An antimony atom occupying a lead lattice site (SbPb) in NbO$_{6}$Pb$_{2}$Ti (P4/mmm) (1 out of 8) was studied in HSE06 (remark: doubtful: it includes the strain energy of another functional's geometry), where its energy of substitution equals 2.18 eV.

D03 Fe$_{3}$Ga (Fm$\bar{3}$m) was studied in rVV10, where its density of electronic states g(E) within roughly 0.4 eV on either side of the Fermi level equals 1.030 states/eV per atom, its spin polarisation near the Fermi level equals -32.91 % and its max. atomic spin moment m$_{s}$ equals 2.378 μB. Measurements on Fe3Ga (Fm-3m) find an ordered moment of 1.5 μB (for Fe, 298 K, site A).

In$_{2}$La$_{3}$ (Immm) was studied in PBEsol+SOC, where its density of electronic states g(E) within roughly 0.4 eV on either side of the Fermi level equals 0.979 states/eV per atom.

Within PBEsol, the (1 1 0) facet of AgCu (P4/mmm) (film 8.2 angstroms in thickness) is found to have a surface formation energy of 1.37 J/m2.

Within HSE06, the (0 0 1) facet of CaLiSb (Pnma) (film 16.4 angstroms in thickness) is found to have a conduction band minimum below the vacuum level of 1.64 eV.

Within r2SCAN, an iron atom occupying a manganese lattice site (FeMn) in CrB-type BMn (1 out of 12) is found to have a unit cell dimension a of 2.970 Å, a b-axis length of 7.638 Å, a c-axis lattice parameter of 2.941 Å, an average distance from the dopant site to its 7 nearest neighbors of 2.189 Å and a change in cell volume per atom of -0.044 %.

The (0 0 1) facet of Te (Pm$\bar{3}$m) (film 13.0 angstroms in thickness) was studied in r2SCAN, where its surface formation energy equals 0.17 J/m2.

Cd3MgS4 (Cm) was studied in PET-OMat-S (machine-learned potential), where its average volume per atom equals 25.4 A^3/atom.

Within PBEsol, the (1 0 0) facet of BiMg$_{8}$ (I4/mmm) (film 14.6 angstroms in thickness) is found to have a surface formation energy of 0.75 J/m2.

A neutral molybdenum-on-tellurium antisite (MoTe) (site 2 of 4) in MoTe$_{8}$TiW$_{2}$ (P$\bar{6}$m2) (36-atom cell, μ$_{i}$ = μ$_{i}$(pure element)) was studied in HSE06 (remark: doubtful: it includes the strain energy of another functional's geometry), where its E$_{f}$ equals 4.10 eV.

Within SOGGA, the (1 0 0) facet of ordered In$_{0.5}$Al$_{0.5}$Sb (P$\bar{4}$m2) (film 20.2 angstroms in thickness) is found to have an IP of 4.53 eV.

A neutral Ga interstitial in AuGa2Se4 (P-42m) (28-atom cell, from the pure elements) was studied in HSE06 (remark: doubtful: it includes the strain energy of another functional's geometry), where its E$_{f}$ equals -2.62 eV.

Within vdW-DF3-opt2, the (11$\bar{2}$0) facet of Cs$_{2}$F$_{6}$Tc (P$\bar{3}$m1) (film 12.4 angstroms in thickness) (remark: doubtful: it includes the strain energy of another functional's geometry) is found to have a surface formation energy of 0.38 J/m2.

The (10-10) surface of Fe6SiGe2 (P-62m) (16.7 Å film) was studied in HSEsol, where its calculated band-gap energy equals 0.00 eV.

Within HSE06, the (11$\bar{2}$0) facet of AgAuCuIn (P3m1) (film 6.0 angstroms in thickness) (remark: doubtful) is found to have a density of electronic states g(E) within roughly 0.2 eV on either side of the Fermi level of 0.275 states/eV per atom.

The (0 1 0) facet of AlMnSi (Pnma) (film 9.1 angstroms in thickness) was studied in SCAN+rVV10 (remark: doubtful: the run may have ended in a false, metastable or unconverged electronic or spin state), where its max. atomic spin moment m$_{s}$ equals 3.472 μB.